Computed values

Co$_3$Fe$_2$Mn$_2$ (space group No. 44) | MACE-MPA-0 (machine-learned potential) | lowest optical phonon frequency at Γ (imaginary shown as negative) 67.45 cm⁻¹
β-AlCo, B substitutional on Al (B$_{Al}$), dopant: B, 6.25% | HSE06 hybrid DFT (remark: doubtful: the k-mesh, or the interpolation on it, may be too coarse) | density of states N(E) averaged over approximately E$_F$ ± 0.4 eV 0.267 states/eV per atom
MgCdHgS3 (space group Imm2), (010) surface, 8.2 Å film | HSE06 hybrid DFT | electron affinity χ 4.01 eV
Pb$_3$Sc$_2$Ge (space group No. 6) | PET-MAD-S 1.6 (machine-learned potential) | elastic Debye temperature θ$_D$ 181.3 K
ZnCdS$_2$(110) surface (space group No. 31), 13.7 Å thick | r2SCAN meta-GGA | electron affinity χ 3.99 eV
Ga$_3$NAsSb(100) surface (space group No. 44), 11.2 Å thick | r²SCAN+SOC | calculated band-gap energy 0.00 eV
4H-Ag (space group P63/mmc) | WC+SOC | calculated band-gap energy 0.00 eV; vs measured: Ag (Fm-3m): band gap = 0 eV (a metal, no gap)
Co$_9$NbTa$_2$ (space group No. 166) | r2SCAN meta-GGA | calculated band-gap energy 0.00 eV